Computed values

Compound; System; Functional; Remark; Calculated largest energy gap near the Fermi level [eV]
Cu2MoCl6; nanosheet; HSE06; doubtful; 0.772